Simulation summary

When Ar at the Σ9 (221)[1-10] symmetric tilt grain boundary in bcc Mo (most stable site, one solute atom per 0.89 nm²) is calculated with r²SCAN, the closest Ar-Mo separation at the solute atom is 2.82 Å, the atoms-in-molecules (AIM) charge of the Ar solute atom is -0.19 e and the V_Voronoi of the Ar solute is 20.8 Å³.